Computed values

crystal & symmetry & method & result \\
\hline
strontium cobalt nitride SrCoN$_{3}$ & C2/m, #12 & r2SCAN shifted to the HSE06 gap & calculated energy difference ΔE (absorption onset minus band gap) 0.14 eV; photon energy hν at the 10 per micron onset of direct absorption 2.82 eV; α at 589 nm (direct transitions only) 7.4 per μm; ideal solar cell efficiency for a 0.5 μm thick absorber with direct absorption only 20.1 % \\
manganese zinc hydride MnZn$_{2}$H$_{5}$ & Imm2, #44 & r2SCAN shifted to the HSE06 gap & calculated energy difference ΔE (absorption onset minus band gap) 0.37 eV; photon energy hν at the 10 per micron onset of direct absorption 4.24 eV; α at 589 nm (direct transitions only) 0.00 per μm; ideal solar cell efficiency for a 0.5 μm thick absorber with direct absorption only 5.5 % \\
calcium cobalt boride CaCoB$_{14}$ & Imma, #74 & r2SCAN shifted to the HSE06 gap & calculated energy difference ΔE (absorption onset minus band gap) 0.17 eV; photon energy hν at the 10 per micron onset of direct absorption 1.98 eV; α at 589 nm (direct transitions only) 35 per μm; ideal solar cell efficiency for a 0.5 μm thick absorber with direct absorption only 24.8 % \\
Ba$_{2}$Ag$_{5}$CmS$_{6}$ & C2/m, #12 & r2SCAN shifted to the HSE06 gap & calculated energy difference ΔE (absorption onset minus band gap) 0.24 eV; photon energy hν at the 10 per micron onset of direct absorption 3.17 eV; α at 589 nm (direct transitions only) 0.00 per μm; ideal solar cell efficiency for a 0.5 μm thick absorber with direct absorption only 10.7 % \\
K$_{2}$PtICl$_{3}$ & Amm2, #38 & r2SCAN+rVV10 shifted to the HSE06 gap & calculated energy difference ΔE (absorption onset minus band gap) 1.28 eV; photon energy hν at the 10 per micron onset of direct absorption 4.04 eV; α at 589 nm (direct transitions only) 0.00 per μm; ideal solar cell efficiency for a 0.5 μm thick absorber with direct absorption only 1.6 % \\
K2MoBr6 & I4/m & r2SCAN+U+rVV10 shifted to the HSE06 gap & calculated energy difference ΔE (absorption onset minus band gap) 0.13 eV; photon energy hν at the 10 per micron onset of direct absorption 1.63 eV; ideal solar cell efficiency for a 0.5 μm thick absorber with direct absorption only 27.4 % \\
potassium gadolinium palladium oxide KGdPdO$_{3}$ & C2/m, #12 & r2SCAN shifted to the HSE06 gap & calculated energy difference ΔE (absorption onset minus band gap) 0.63 eV; photon energy hν at the 10 per micron onset of direct absorption 3.58 eV; α at 589 nm (direct transitions only) 0.00 per μm; ideal solar cell efficiency for a 0.5 μm thick absorber with direct absorption only 3.3 % \\
sodium indium selenide Na$_{7}$In$_{3}$Se$_{8}$ & P-1, #2 & r2SCAN+rVV10 shifted to the HSE06 gap & calculated energy difference ΔE (absorption onset minus band gap) 0.14 eV; photon energy hν at the 10 per micron onset of direct absorption 3.29 eV; α at 589 nm (direct transitions only) 0.17 per μm; ideal solar cell efficiency for a 0.5 μm thick absorber with direct absorption only 17.1 % \\
ruthenium iridium fluoride RuIrF$_{6}$ & P312, #149 & r2SCAN shifted to the HSE06 gap & calculated energy difference ΔE (absorption onset minus band gap) 0.04 eV; photon energy hν at the 10 per micron onset of direct absorption 2.56 eV; α at 589 nm (direct transitions only) 0.00 per μm; ideal solar cell efficiency for a 0.5 μm thick absorber with direct absorption only 12.8 % \\
bismuth nickel technetium oxide Bi$_{2}$NiTcO$_{6}$ & P2$_{1}$/c, #14 & r2SCAN+U shifted to the HSE06 gap & calculated energy difference ΔE (absorption onset minus band gap) 0.91 eV; photon energy hν at the 10 per micron onset of direct absorption 3.52 eV; α at 589 nm (direct transitions only) 0.00 per μm; ideal solar cell efficiency for a 0.5 μm thick absorber with direct absorption only 2.7 % \\
Cs$_{2}$LiYBi$_{2}$ intermetallic & Ibam, #72 & r2SCAN+rVV10 shifted to the HSE06 gap & calculated energy difference ΔE (absorption onset minus band gap) 0.51 eV; photon energy hν at the 10 per micron onset of direct absorption 2.25 eV; α at 589 nm (direct transitions only) 8.0 per μm; ideal solar cell efficiency for a 0.5 μm thick absorber with direct absorption only 21.6 % \\
C6H16I4N2Pb & P21/c & r2SCAN shifted to the HSE06 gap with spin–orbit coupling & calculated energy difference ΔE (absorption onset minus band gap) 0.00 eV; photon energy hν at the 10 per micron onset of direct absorption 2.80 eV; α at 589 nm (direct transitions only) 1.9 per μm; ideal solar cell efficiency for a 0.5 μm thick absorber with direct absorption only 19.9 % \\